{"formula": "Ta3Sn", "sg": "Pm-3n", "xc": "MACE-MPA-0 (machine-learned potential)", "energy of formation [eV per atom]": -0.1}